Computed values

a homoepitaxial Ru adatom at the A step of Ru(0001) (square microfacet, W in every third edge site) was studied in DFT-PBEsol (remark: the same calculation in r2SCAN+rVV10 missed its lab check on barriers; the added element's arrangement is assumed), where its hop barrier on the terrace at the top of the step equals 0.720 eV, its diffusion barrier for hopping along the lower step edge equals 1.365 eV, its E_a for step descent by hopping (initial state at the upper step edge) equals 1.047 eV, its Ehrlich–Schwoebel barrier for hopping (step-descent saddle energy minus terrace saddle energy) equals 0.138 eV, its E_a for step descent by exchange (initial state at the upper step edge) equals 0.675 eV and its ES barrier for descent by exchange, E_saddle(step) − E_saddle(terrace) equals -0.234 eV.